* BiSb7Te12 in C2/m, #12, vanadium-on-Sb substitution: the study of a defect (r2SCAN+rVV10, against HSE06's band edges) formation energy of the defect with the Fermi level at mid-gap, under growth conditions that favour it 0.20 eV
* TaBi24As7S48 in P1, #1: r2SCAN+rVV10 volume per atom 25.3 Å³ per atom